First-principles data

Compound; Symmetry; Case; Functional; Remark; Result
alpha-quartz SiO2; P3221; vacancy of O next to a vacancy of Si, charge -1, spin 1/2, about C1 symmetry, nucleus: O with 2 Si at 1.67 Å, part of the defect, 2.77 Å from the atom with the most spin; r2SCAN on HSE06 geometries; in a test radical the isotropic part was over 25% off the all-electron value; "a_iso(¹⁷O) 1.48 MHz; ¹⁷O dipolar hyperfine coupling T (A∥ = a_iso + 2T) -0.20 MHz"
monoclinic HfO2; P21/c; interstitial W, charge +3, spin 1/2, about C1 symmetry, nucleus: O with 3 Hf at 2.12 to 2.40 Å and 1 W at 2.13 Å, 2.13 Å from the atom with the most spin; hybrid DFT (HSE06); -; "a_iso(¹⁷O) -1.59 MHz; ¹⁷O dipolar hyperfine coupling T (A∥ = a_iso + 2T) -4.03 MHz; eQV_zz/h at the ¹⁷O nucleus -3.95 MHz; quadrupolar asymmetry parameter η_Q 0.79; site spin magnetisation (Voronoi-cell integration) 0.031 electrons; integrated p spin density inside the atomic PAW sphere 0.010 electrons"
alpha-alumina; -; complex of a C substitutional on Al and interstitial O, charge 0, spin 1/2, about C1 symmetry, nucleus: O with 1 C at 1.32 Å and 2 Al at 1.93 to 1.98 Å, 3.45 Å from the atom with the most spin; r2SCAN on HSE06 geometries; "this charge is never the stable one; in a test radical the isotropic part was over 25% off the all-electron value"; "a_iso(¹⁷O) -9.31 MHz; ¹⁷O dipolar hyperfine coupling T (A∥ = a_iso + 2T) -7.07 MHz"